crystal & system & method & remark & result \\
\hline
gas-phase reaction CoCp2 + H2O → CoCp(OH) + CpH & - & r2SCAN-D4//PBE0-D3(BJ) & not checked against measurements; a ground state's spin is unsure & enthalpy of reaction at 298 K 133.0 kJ mol⁻¹ \\
low-density amorphous InGaZnO₄ (5.53 g/cm³) & Zn atom (bonded to 4 O; 3.72 Å from the defect) at interstitial H (charge -1; as H on metal; nearest metals Zn at 1.6 Å, Zn at 1.7 Å, In at 2.3 Å, Ga at 3.3 Å and Zn at 3.5 Å) & r²SCAN & such values missed their lab check; a learned potential made the glass; usually not the lowest form at this charge & C_Q(⁶⁷Zn) 29.3 MHz; electric-field-gradient (EFG) asymmetry η 0.76 \\